DFT results

Q: What does DFT-LDA give for the neutral point defect Al$_\text{Pt}$ in orthorhombic Pt$_{2}$CuAl$_{6}$ in Immm (36 atoms per supercell, pure elements as reference) (remark: doubtful: it includes the strain energy of another functional's geometry)?
A: The E$_{f}$ is 2.72 eV.

Task: estimate the PET-OMat-S (machine-learned potential) result for the neutral point defect V$_\text{Zn}$ in cubic ZnGaBi in F-43m (24 atoms per supercell, pure elements as reference).
Answer: E$_{f}$ 0.12 eV

Task: estimate the DFT-LDA result for the neutral point defect Ti$_\text{Al}$ (next to 10 Al and 2 Ti) in cubic TiAl$_{7}$ in Fm-3m (32-atom cell, Ti-rich growth conditions) (remark: doubtful: it includes the strain energy of another functional's geometry).
Answer: E$_{f}$ -1.01 eV

Q: What does DFT-LDA give for the neutral point defect V$_\text{Se}$ (next to 3 Cu and 1 Si) in orthorhombic Cu$_{2}$SiSe$_{3}$ in Imm2 (30 atoms per supercell, pure elements as reference)?
A: The E$_{f}$ is 1.70 eV.

Q: What does r²SCAN give for the neutral point defect V$_\text{Pa}$ in cubic Pa$_{3}$P$_{4}$ in I-43d (28-atom cell, Pa-rich growth conditions)?
A: The E$_{f}$ is 3.81 eV.

Q: What does r²SCAN give for a neutral Li vacancy in CsLiI2 in P4/nmm (64-atom cell, from the pure elements)?
A: The E$_{f}$ is 3.38 eV.

Task: estimate the r²SCAN result for the neutral point defect Pd$_\text{i}$ in hexagonal SrPd$_{3}$Au$_{2}$ in P6/mmm (36 atoms per supercell, pure elements as reference).
Answer: E$_{f}$ 0.52 eV

Task: estimate the GGA-PBEsol result for a neutral Hg-on-Se antisite (next to 4 Hg) in CdHg5Se2Te4 in Cm (36-atom cell, from the pure elements).
Answer: E$_{f}$ 1.67 eV

Q: What does GGA-PBEsol give for the neutral point defect V$_\text{S}$ (next to 1 Au and 2 Sc) in monoclinic BaScAuS$_{3}$ in P2$_{1}$/m (48 atoms per supercell, pure elements as reference)?
A: The E$_{f}$ is 2.00 eV.

Task: estimate the SOGGA11 result for a neutral In-on-Rh antisite in SrRhZnIn in R3m (32-atom cell, from the pure elements) (remark: doubtful: it includes the strain energy of another functional's geometry).
Answer: E$_{f}$ 1.09 eV

Task: estimate the r²SCAN result for the neutral point defect V$_\text{Cr}$ in tetragonal CrTi$_{2}$ZrN$_{4}$ in I4/mmm (32 atoms per supercell, pure elements as reference).
Answer: E$_{f}$ 0.30 eV

Task: estimate the r2SCAN+SOC result for the neutral point defect V$_\text{Y}$ (next to 2 Al and 2 Se) in monoclinic Y$_{4}$AlSe$_{2}$ in P2$_{1}$/m (28 atoms per supercell, pure elements as reference) (remark: doubtful: it includes the strain energy of another functional's geometry).
Answer: E$_{f}$ 2.49 eV

Q: What does HSE give for the neutral point defect O$_\text{i}$ in rhombohedral HfZr$_{3}$NbN$_{5}$ in R3m (30 atoms per supercell, pure elements as reference) (remark: doubtful: it includes the strain energy of another functional's geometry)?
A: The E$_{f}$ is -0.70 eV.

Task: estimate the r²SCAN result for a neutral Se-on-S antisite (site 2 of 2) in Pb6S3Se2Te in P-3m1 (36-atom cell, from the pure elements).
Answer: E$_{f}$ 0.02 eV

Q: What does HSE give for a neutral Cu interstitial in HgZn7S8 in Cm (32-atom cell, from the pure elements) (remark: doubtful: it includes the strain energy of another functional's geometry)?
A: The E$_{f}$ is 2.47 eV.

Q: What does rSCAN give for the neutral point defect V$_\text{Se}$ (site 4 of 6) in triclinic Cd$_{5}$ZnSe$_{6}$ in P1 (24 atoms per supercell, pure elements as reference) (remark: doubtful: it includes the strain energy of another functional's geometry)?
A: The E$_{f}$ is 3.14 eV.